tetragonal Ru2NbTi in P4/mmm
functional: PET-MAD-S 1.6 (machine-learned potential)
remark: without LO-TO splitting
maximum zone-center phonon frequency (no LO-TO splitting): 244 cm⁻¹